Simulation summary

## InFeMn2 (space group #216)
DFT (PBEsol) results
remark: not the ground state
E_f: 0.34 eV per atom

## AlZnSbTe (space group #160)
rSCAN results
remark: doubtful: it includes the strain energy of another functional's geometry
E_f: -0.41 eV per atom